(100) surface of β-ZrF4, top Zr atom (originally bonded to 6 F) carrying 3 NMe2 (the surface has 3 F fewer), 1.54 nm² slab cell by r2SCAN+rVV10 (remark: a state may be metastable) -> net Bader charge on the Zr atom 2.44 e, combined Bader charge of the ligands -1.52 e, Δz(Zr), outward positive 1.91 angstrom, shortest Zr–surface bond length 2.28 angstrom, no. of Zr-surface bonds left 3